Task: estimate the LDA result for a neutral Ca vacancy defect in InZn2Ca2 (#127) (30-atom cell, from the pure elements) (remark: doubtful: it includes the strain energy of another functional's geometry).
Answer: formation enthalpy 2.41 eV

Q: What does HSE06 give for a neutral Te vacancy (site 3 of 5) in W3MoS3Te5 (P1) (24-atom cell, from the pure elements) (remark: doubtful: it includes the strain energy of another functional's geometry)?
A: The formation enthalpy is 2.60 eV.

Task: estimate the r2SCAN result for a neutral P vacancy defect (10-fold site) in Ni12P5 (#2) (34-atom cell, P-rich).
Answer: formation enthalpy 2.44 eV

Task: estimate the r2SCAN+SOC result for a neutral Zn vacancy defect in ZnNb3 (#223) (32-atom cell, Nb-rich) (remark: doubtful: it includes the strain energy of another functional's geometry).
Answer: formation enthalpy 3.06 eV

Task: estimate the HSE06 result for a neutral Ge vacancy in Sn4GeSi3 (P1) (32-atom cell, from the pure elements) (remark: doubtful: it includes the strain energy of another functional's geometry).
Answer: formation enthalpy 1.58 eV

Q: What does r2SCAN give for a neutral Sc-on-Ga antisite in Sc2CoGa (Fm-3m) (32-atom cell, from the pure elements) (remark: not the ground state)?
A: The formation enthalpy is 3.03 eV.

Q: What does r2SCAN+D3(BJ)-ATM give for a neutral In vacancy (next to 1 In, 2 S and 1 Se) in In3GaSe2S2 (Cm) (24-atom cell, from the pure elements) (remark: doubtful: it includes the strain energy of another functional's geometry)?
A: The formation enthalpy is 3.81 eV.

Q: What does r2SCAN give for a neutral Kr interstitial in RbAu3Si (R3) (35-atom cell, from the pure elements)?
A: The formation enthalpy is 3.28 eV.

Q: What does r2SCAN give for neutral antisite Sn on the Cd sublattice in SnCdPb2Se4 (#10) (32-atom cell, from the pure elements)?
A: The formation enthalpy is 0.43 eV.

Task: estimate the revTPSS result for neutral H in an interstitial position in Pa3P4 (#220) (28-atom cell, Pa-rich) (remark: doubtful: it includes the strain energy of another functional's geometry).
Answer: formation enthalpy 0.38 eV

Q: What does SevenNet-l3i5 (machine-learned potential) give for a neutral W vacancy defect (next to 3 Mo and 5 W) in Mo3W4 (#12) (28-atom cell, Mo-rich)?
A: The formation enthalpy is 3.24 eV.

Task: estimate the SevenNet-l3i5 (machine-learned potential) result for neutral H in an interstitial position in AlLuY2O6 (#148) (30-atom cell, from the pure elements).
Answer: formation enthalpy 1.63 eV

Q: What does r2SCAN+rVV10 give for neutral antisite Zn on the Sn sublattice in Sn2Zn3CuPt (#194) (42-atom cell, from the pure elements) (remark: doubtful)?
A: The formation enthalpy is -0.10 eV.

Task: estimate the HSE06+D3(BJ) result for neutral antisite Mo on the Ta sublattice (site 1 of 2) in MoWTa2S8 (#156) (48-atom cell, from the pure elements) (remark: doubtful: it includes the strain energy of another functional's geometry).
Answer: formation enthalpy 0.63 eV

Q: What does HSE06 give for neutral antisite Zr on the Nb sublattice in NbZr2 (#129) (24-atom cell, Nb-rich) (remark: doubtful: it includes the strain energy of another functional's geometry)?
A: The formation enthalpy is 0.24 eV.

Q: What does rev-vdW-DF2 give for neutral O in an interstitial position in ZnLaF5 (#15) (28-atom cell, from the pure elements) (remark: doubtful: it includes the strain energy of another functional's geometry)?
A: The formation enthalpy is 2.09 eV.

Task: estimate the vdW-DF3-opt1 result for a neutral I vacancy defect in TcCs2Br4I2 (#139) (36-atom cell, from the pure elements) (remark: doubtful: it includes the strain energy of another functional's geometry).
Answer: formation enthalpy 1.33 eV

Task: estimate the PBEsol result for a neutral Si vacancy defect (5-fold site) in Au8Ca3Si3 (#2) (28-atom cell, from the pure elements).
Answer: formation enthalpy 1.05 eV

Q: What does vdW-DF2 give for neutral antisite Al on the Ga sublattice (6-fold site) in Al2Ga2InN5 (#107) (50-atom cell, from the pure elements) (remark: doubtful: it includes the strain energy of another functional's geometry)?
A: The formation enthalpy is -3.31 eV.

Q: What does PET-OMAD-S (machine-learned potential) give for a neutral N vacancy defect (site 1 of 2) in NbHf3Sc2N6 (#12) (36-atom cell, from the pure elements)?
A: The formation enthalpy is 3.72 eV.

Task: estimate the rVV10 result for a neutral In vacancy defect (site 2 of 4) in Ga4In4Se7Te (#1) (32-atom cell, from the pure elements).
Answer: formation enthalpy 2.39 eV

Task: estimate the PBEsol result for a neutral Ge-on-Fe antisite in CaMnFeGe2 (I-4m2) (25-atom cell, from the pure elements).
Answer: formation enthalpy 0.87 eV

Q: What does r2SCAN-L give for neutral C in an interstitial position in NiRh4 (#139) (25-atom cell, Rh-rich) (remark: doubtful: it includes the strain energy of another functional's geometry)?
A: The formation enthalpy is 0.99 eV.

Q: What does r2SCAN give for a neutral In vacancy defect in InPt4Sc3 (#166) (32-atom cell, from the pure elements) (remark: doubtful)?
A: The formation enthalpy is 1.98 eV.